Calculated properties

Crystal  Space group  Theory  Remark  Site-resolved spin magnetic moment of Dy [μB]  observed
hcp Dy  P6_3/mmc, #194  hybrid DFT (HSE06)  4f moments left out  0.38  ordered moment 9.5 μB (for Dy, same in ferromagnetic and helical states, neutron diffraction)